Computed values

NaIrS2 [P-3m1]; LAK (remark: doubtful: it includes the strain energy of another functional's geometry); formation energy per atom: -0.91 eV per atom
tetragonal Mn-Co-Pd-Ni compound MnCoPd3Ni3 [P4mm], substitutional Zn impurity at the Ni site (next to 2 Co, 2 Mn, 6 Ni and 2 Pd), 1 in 12; r2SCAN+rVV10; electronic DOS in a window of about ±0.4 eV centered on the Fermi energy: 0.704 states/eV per atom; spin polarization P close to the Fermi level: -53.82 %; net spin magnetisation per cell: 34.62 μB; maximum site-projected spin moment: 3.846 μB